First-principles data

r2SCAN+rVV10 with HSE06 band edges predicts that F-43m InSb(100) on I4/mmm Ba2ZnN2(001) has a valence offset (film less substrate) of 0.32 eV and a conduction offset (film less substrate) of -0.78 eV.

HSE06 + SOC predicts that the Ga0.3125Al0.6875As/Ga0.4375Al0.5625As heterojunction, (001) orientation, at the in-plane lattice constant of Ga0.3125Al0.6875As has an electron barrier from the first layer into the second of 0.059 eV, a hole barrier from the first layer into the second of -0.073 eV, a calculated first layer's gap of 1.968 eV and a calculated second layer's gap of 1.954 eV.

r2SCAN+rVV10 predicts that P-3m1 nickel ditelluride (0001) deposited on P-6m2 tungsten mononitride (0001) has a work of separation of 2.58 J/m², a shortest distance across of 2.67 Å and a contact potential of -0.60 eV.

r2SCAN+rVV10 predicts that P6_3mc beryllium oxide (10-10) deposited on P6_322 barium aluminate (0001) has a work of separation of 2.45 J/m², a shortest distance across of 1.63 Å and an interface dipole of 1.32 eV.

r2SCAN+rVV10 predicts that osmium(0001) in contact with baddeleyite-type zirconia(−111) (remark: this method failed a lab check: a work of adhesion's change between two substrates) has a work of separation of 1.55 J/m², a work of adhesion (at most twice the metal's surface energy) of 1.55 J/m² and a contact angle of 125 degrees.

r2SCAN+rVV10 gives F-43m ScAuSn(110) deposited on F-43m boron arsenide (110) a work of separation of 1.69 J/m², a shortest distance across of 2.41 Å and an interface dipole of -0.80 eV.

HSE06 + SOC gives the Ge0.34375Si0.65625/Ge0.1875Si0.8125 heterojunction, (001) orientation, at the in-plane lattice constant of Ge0.1875Si0.8125 an electron barrier from the first layer into the second of -0.087 eV, a hole barrier from the first layer into the second of 0.160 eV, a calculated first layer's gap of 0.967 eV and a calculated second layer's gap of 1.040 eV.

r2SCAN+rVV10 predicts that Nb(110) on V2C(110) (ζ-Fe2N structure) has a work of separation of 4.62 J/m², a work of adhesion (at most twice the metal's surface energy) of 4.62 J/m², a contact angle of 30 degrees and a spacing of 1.59 Å.